Computed values

crystal; case; functional; remark; result
isolated Pd atom on defective free-standing ML InSe (one V_Se, upper face); adsorbed from above; r2SCAN+rVV10; -; "Bader charge of Pd -0.45 e; atomic moment of palladium by Hirshfeld analysis 0.00 μB; total spin moment of the cell 0 μB; minimum Pd–In separation 2.60 Å"
surface monovacancy on fcc Cu(210); ideal unreconstructed surface, larger cell, N_sites = 180; GGA-PBEsol; "not checked against measurements; this ideal face wouldn't be stable in equilibrium"; formation energy E_f, bulk reference 0.04 eV
clean tungsten (110) surface; "reaction MoCl5 → MoCl4* + Cl* at a full inhibitor layer of 1,2,4-triazole (bound by triazole → C2H3N3*; 2.7 per nm²), less one molecule per cell,, at a gas pressure of 10 Pa, in a 1.48 nm² simulation cell"; transition-state theory on optB88-vdW//r2SCAN+rVV10; "not checked against measurements; the product can fall back, so it assumes a further step that takes 1 s; with estimated vibrations"; "log10 of the net turnover frequency in s⁻¹ at 250 °C, neglecting competing reactions -0.9; log10 of the net turnover frequency in s⁻¹ at 400 °C, neglecting competing reactions -0.5; log10 of the net turnover frequency in s⁻¹ at 550 °C, neglecting competing reactions -0.2"
elementary step RuCl₂(CO)₂* + * → RuCl(CO)₂* + Cl* on Ru(0001); -; optB88-vdW//rev-vdW-DF2; this method puts whole depositions too far uphill; reaction energy relative to isolated adsorbed species, without coadsorbate interactions 0.02 eV